DFT results

When an added rhodium atom in amorphous SiOₓ at x = 1.5 (charge -1, Fermi level at mid-gap, mean over cells' lowest sites) is calculated with r2SCAN+rVV10 on r2SCAN geometries (remark: not checked against measurements; the glass is a bond-switching model), the E_sol (ref. bulk Rh) is 1.42 eV and the solution energy relative to a free rhodium atom is -4.37 eV.
We ran rev-vdW-DF2 on the band of the scissor of NH2 bonded to Si (4 modes per cell) on Si(100)-2×1 saturated with one NH2 and one H per dimer (NH2 groups aligned on one side of the row) (1.2 nm² cell) (remark: not checked against measurements) and found that its I_IR per cell (E ⊥ surface) is 33 km/mol.
When an N atom (bonded to 2 C and Sb) of intact adsorbed Sb(NMe2)3 on Cu(111) (clean surface) (coverage 1.14 per nm²) is calculated with r2SCAN on r2SCAN+rVV10 geometries, the initial-state Bader charge of N (no core hole) is -1.30 e, the N Bader charge (core-hole state, incl. hole charge) is -1.19 e and the Bader electrons gained by the adsorbate upon core-hole creation (overestimates the charge transfer) is 0.74.
When solid Ti(C6H6NO)2(OiPr)2 (C6H6NO has SMILES Cc1cccc([O-])n1) (molecular crystal, space group P21/c, 8 formula units per primitive cell) is calculated with r2SCAN-D4//rev-vdW-DF2 (remark: the same calculation in rev-vdW-DF2 missed its lab check on differences between like compounds), the energy of sublimation in the static-lattice approximation is 126.4 kJ/mol, the approximate solid-to-gas enthalpy change at 298 K (static energy change − 2RT) is 121.4 kJ/mol and the D4 term of the sublimation energy excluding zero-point and thermal effects is 78.8 kJ/mol.
We ran HSE06 hybrid DFT on the hydrogen–aluminum complex (H_i–Al_Si) in zircon-type HfSiO4 (charge -1, spin 1/2, about C1 symmetry, nucleus: Al with 4 O at 1.73 to 1.75 Å and 1 H at 1.93 Å, part of the defect, 1.93 Å from the atom with the most spin) (remark: this charge is never the stable one; the isotropic part lacks core polarization) and found that its isotropic ²⁷Al HFCC is -25.8 MHz and its ²⁷Al dipolar hyperfine coupling b (A_∥ = a_iso + 2b) is 2.39 MHz.
When a vacancy of Al in rhombohedral LaAlO3 (R-3c) (net spin 2 μB at charge +1 and 1 μB at charge 0, in a metastable form at charge 0) is calculated with HISS (remark: the same atoms are lower as another defect; such values missed their lab check), the emission linewidth at 0 K for electron capture by the +1 charge state is 0.59 eV.
When interstitial P in rhombohedral Bi2Se3 (R-3m) is calculated with HSE06 hybrid DFT, the nearest-neighbor P-Se distance (charge state +5) is 2.18 Å, the nearest-neighbor P-Se distance (charge state +3) is 2.27 Å and the nearest-neighbor P-Se distance (charge state -1) is 2.21 Å.
We ran LAK on r2SCAN geometries on an O atom (bonded to 3 Ga; 1.99 Å from the defect) at an O vacancy holding one H (charge -1; as H on metal; the missing O was bonded to 1 In and 3 Ga; nearest metals Ga at 1.8 Å, Ga at 2.0 Å, In at 2.5 Å, Ga at 2.5 Å and Ga at 3.1 Å) in amorphous In-Ga-Zn oxide (In:Ga:Zn = 1:4:1) (remark: such values missed their lab check; a learned potential made the glass; metals trap two of the electrons, and in HSE06 such forms are almost never as stable as charge +1) and found that its NQCC C_Q for ¹⁷O is 4.81 MHz.